Calculated properties

crystal  symmetry  case  theory  isotropic ¹¹B hyperfine coupling constant [MHz]  ¹¹B anisotropic hyperfine constant b (A∥ = a + 2b) [MHz]  ¹¹B quadrupolar coupling constant C_Q [MHz]  spin-up minus spin-down electron count in the atom's Voronoi cell [electrons]
BN  F-43m  interstitial N, charge 0, spin 1/2, about D2 symmetry, nucleus: B with 4 N at 1.54 to 1.58 Å, 2.5 Å from the atom with the most spin, mean of 4 alike  PBEsol on HSE06 geometries  0.87  0.88  -0.25  0.000